Computed values

- (Zn, Si)-codoped w-AlN with Zn on 16.7% and Si on 16.7% of cation sites, ε = +1% (biaxial), (0001) film, Al₃₂Zn₈Si₈N₄₈ SQS supercell, collective wurtzite-to-wurtzite inversion via the layered-hexagonal geometry: LDA (remark: the same calculation in r2SCAN+rVV10 missed its lab check; real films switch at far lower fields) intrinsic switching field from the maximum slope of the energy path, forward 36.5 MV/cm, intrinsic coercive field for backward switching, from the steepest slope of the energy path 36.4 MV/cm
- wurtzite GaN with Li on 12.5% of the cation sites and Si on 25% of the cation sites, stress-free, one quasi-random Ga30Si12Li6N48 cell, uniform polarization reversal through the layered hexagonal structure: LDA (remark: the same calculation in r2SCAN+rVV10 missed its lab check; real films switch at far lower fields) intrinsic switching field from the maximum slope of the energy path, forward 41.6 MV/cm, intrinsic coercive field for backward switching, from the steepest slope of the energy path 47.2 MV/cm
- polar orthorhombic HfO₂ (space group Pca2_1) with 6.25% of the cations replaced by Y and 3.12% by Mo, σ = 0, one Hf₂₉Y₂MoO₆₄ SQS supercell, coherent polarization reversal with polar/spacer layer exchange: PBEsol (remark: the same calculation in r2SCAN+rVV10 missed its lab check; another path to the same state is lower; real films switch at far lower fields) intrinsic switching field from the maximum slope of the energy path, forward 13.6 MV/cm, intrinsic coercive field for backward switching, from the steepest slope of the energy path 13.9 MV/cm
- cation–anion codoped Pca2₁ ZrO₂ (V on 12.5% of cation sites, N on 6.25% of anion sites), stress-free, single Zr₂₈V₄O₆₀N₄ special quasirandom structure, collective polarization reversal through the nonpolar tetragonal intermediate: r2SCAN (remark: the same calculation in r2SCAN+rVV10 missed its lab check; the polar phase is strongly distorted; a more distorted form of the stress-free polar phase is lower; real films switch at far lower fields) intrinsic switching field from the maximum slope of the energy path, forward 25.4 MV/cm, intrinsic coercive field for backward switching, from the steepest slope of the energy path 14.7 MV/cm
- wurtzite Zn₀.₆₇Mg₀.₃₃O:La with 8.33% cation-site substitution and 4.17% of cation sites vacant for charge compensation, stress-free, single Zn₂₆Mg₁₆La₄O₄₈ special quasirandom structure, collective polarization reversal through the hexagonal-BN-like intermediate: LDA (remark: the same calculation in r2SCAN+rVV10 missed its lab check; includes an atom's hop to another site; real films switch at far lower fields) intrinsic switching field from the maximum slope of the energy path, forward 13.7 MV/cm, intrinsic coercive field for backward switching, from the steepest slope of the energy path 15.7 MV/cm
- polar orthorhombic HfO₂ (space group Pca2_1) with 3.12% of the cations replaced by Ca and 3.12% by W, stress-free, single Hf₃₀CaWO₆₄ special quasirandom structure, collective polarization reversal through the nonpolar tetragonal intermediate: PBEsol (remark: the same calculation in r2SCAN+rVV10 missed its lab check; probably an upper bound; real films switch at far lower fields) intrinsic switching field from the maximum slope of the energy path, forward 15.4 MV/cm, intrinsic coercive field for backward switching, from the steepest slope of the energy path 13.1 MV/cm
- polar o-Hf₀.₅Zr₀.₅O₂ with 6.25% of the cations replaced by Er and 1.56% of the O sites left vacant as compensation, (111) thin film, in-plane biaxial strain +2%, one Hf₁₅Zr₁₅Er₂O₆₃ quasirandom supercell, homogeneous ferroelectric switching along the Pbcm path in which O²⁻ penetrates the cation planes: PBEsol (remark: the same calculation in r2SCAN+rVV10 missed its lab check; real films switch at far lower fields) intrinsic switching field from the maximum slope of the energy path, forward 18.8 MV/cm, intrinsic coercive field for backward switching, from the steepest slope of the energy path 17.5 MV/cm